revPBE+D3(BJ) predicts that beta-brass (CuZn) in Pm-3m has a density of states within about 0.2 eV of the Fermi energy of 0.252 states/eV per atom and a mean Fermi speed of 13.45 10⁵ m/s. DFT-r2SCAN gives the (010) facet of monoclinic ordered Co$_2$Hf$_{0.5}$Zr$_{0.5}$Si$_2$ in No. 12 (3.7 Å film) a density of states within about 0.2 eV of the Fermi energy of 0.758 states/eV per atom. DFT-PBE predicts that the (110) facet of cubic LiZn in No. 221 (4.3 Å film) has a density of states within about 0.2 eV of the Fermi energy of 0.564 states/eV per atom. rev-vdW-DF2 gives the (11-20) surface of HfZrCN in R3m (6.5 Å film) a density of states within about 0.2 eV of the Fermi energy of 0.481 states/eV per atom. DFT-PBEsol gives the (001) facet of orthorhombic CN$_2$Nb$_2$Ta in No. 71 (4.7 Å film) a density of states within about 0.2 eV of the Fermi energy of 0.481 states/eV per atom. DFT-PBE predicts that the (101) facet of tetragonal In$_2$Zn in No. 140 (8.4 Å film) has a density of states within about 0.2 eV of the Fermi energy of 0.419 states/eV per atom. DFT (LDA) predicts that Na2Au in I4/mcm has a density of states within about 0.2 eV of the Fermi energy of 0.288 states/eV per atom. DFT (LDA) predicts that a two-dimensional crystal of tetragonal FeS (3 layers) (remark: doubtful) has a density of states within about 0.2 eV of the Fermi energy of 0.548 states/eV per atom. DFT-PBEsol gives rock-salt LaSe in No. 225 a density of states within about 0.2 eV of the Fermi energy of 0.585 states/eV per atom and a mean Fermi speed of 7.004 10⁵ m/s. DFT-PBE predicts that a thin film exposing the (110) face of PdZnZr$_2$ (about 10 Å thick) has a density of states within about 0.2 eV of the Fermi energy of 1.235 states/eV per atom. DFT-r2SCAN gives the (110) facet of cubic Mg$_2$PdZn in No. 225 (9.1 Å film) a density of states within about 0.2 eV of the Fermi energy of 0.476 states/eV per atom. DFT-r2SCAN gives the (100) facet of tetragonal HgPb$_4$Pt in No. 97 (11.3 Å film) a density of states within about 0.2 eV of the Fermi energy of 0.509 states/eV per atom.